Computed values

We ran r2SCAN meta-GGA on Ag4Ru6O19 (silver ruthenium oxide) (I23) and found that its average QTAIM charge of Ag is 0.92 e, its average QTAIM charge of Ru is 2.16 e and its average QTAIM charge of O is -0.88 e.
When Ag4BiF10 (silver bismuth fluoride) (I4/m) is calculated with r2SCAN meta-GGA, the average QTAIM charge of Ag is 1.18 e, the average QTAIM charge of Bi is 2.29 e and the average QTAIM charge of F is -0.70 e.
We ran r2SCAN meta-GGA on MnScInS4 (Imma) and found that its average QTAIM charge of Mn is 1.31 e, its average QTAIM charge of Sc is 1.90 e, its average QTAIM charge of In is 1.38 e and its average QTAIM charge of S is -1.15 e.
We ran r2SCAN+rVV10 on CsHg2S2Cl (Pmmn) and found that its average QTAIM charge of Cs is 0.84 e, its average QTAIM charge of Hg is 0.57 e, its average QTAIM charge of S is -0.58 e and its average QTAIM charge of Cl is -0.81 e.
When Nd3TiSb5 (P63/mcm) is calculated with r2SCAN+rVV10, the average QTAIM charge of Nd is 1.49 e, the average QTAIM charge of Ti is 1.23 e and the average QTAIM charge of Sb is -1.14 e.
When intermetallic ZrNi4Al2 (P2_1/m) is calculated with r2SCAN meta-GGA, the average QTAIM charge of Zr is 1.63 e, the average QTAIM charge of Ni is -1.27 e and the average QTAIM charge of Al is 1.73 e.
We ran r2SCAN meta-GGA on K3CuGe4 (potassium copper germanide) (Pmmn) and found that its average QTAIM charge of K is 0.78 e, its average QTAIM charge of Cu is -0.20 e and its average QTAIM charge of Ge is -0.53 e.
When ScCuAuIn (F-43m) is calculated with r2SCAN meta-GGA, the average QTAIM charge of Sc is 1.58 e, the average QTAIM charge of Cu is -0.46 e, the average QTAIM charge of Au is -1.36 e and the average QTAIM charge of In is 0.25 e.
When Sr2CoPtN (strontium cobalt platinum nitride) (P4/mmm) is calculated with r2SCAN meta-GGA, the average QTAIM charge of Sr is 1.39 e, the average QTAIM charge of Co is 0.24 e, the average QTAIM charge of Pt is -1.47 e and the average QTAIM charge of N is -1.56 e.
We ran r2SCAN+rVV10 on C15H10ClN3O5 (P-1) and found that its average QTAIM charge of C is 0.30 e, its average QTAIM charge of H is 0.15 e, its average QTAIM charge of O is -0.89 e, its average QTAIM charge of N is -0.43 e and its average QTAIM charge of Cl is -0.21 e.
When Ba2EuCmO6 (Fm-3m) is calculated with r2SCAN meta-GGA, the average QTAIM charge of Ba is 1.60 e, the average QTAIM charge of Eu is 2.04 e, the average Bader charge of Cm is 2.30 e and the average QTAIM charge of O is -1.26 e.
When intermetallic VRhIr2 (Cmcm) is calculated with r2SCAN meta-GGA, the average QTAIM charge of V is 1.36 e, the average QTAIM charge of Rh is -0.26 e and the average QTAIM charge of Ir is -0.55 e.
We ran r2SCAN meta-GGA on intermetallic NbV2Ru (P4/mmm) and found that its average QTAIM charge of Nb is 0.15 e, its average QTAIM charge of V is 0.68 e and its average QTAIM charge of Ru is -1.52 e.
We ran r2SCAN+rVV10 on Ag2MnSnTe4 (silver manganese tin telluride) (I-42m) and found that its average QTAIM charge of Ag is 0.13 e, its average QTAIM charge of Mn is 0.96 e, its average QTAIM charge of Sn is 0.82 e and its average QTAIM charge of Te is -0.51 e.
We ran r2SCAN meta-GGA on ZrFeAs (Pnma) and found that its average QTAIM charge of Zr is 1.41 e, its average QTAIM charge of Fe is 0.08 e and its average QTAIM charge of As is -1.49 e.
We ran r2SCAN meta-GGA on intermetallic Pt3AgGa2 (P4/mmm) and found that its average QTAIM charge of Pt is -0.67 e, its average QTAIM charge of Ag is 0.21 e and its average QTAIM charge of Ga is 0.90 e.